## zinc-blende AlAs (F-43m), Be on Al's site next to Te on As's site, charge 0, C3v symmetry
HSE06 at r2SCAN's lattice results
⟨d(Be–As)⟩ (defect Be, 3 neighbors, 64-site cell, 1 k-point): 2.269 Å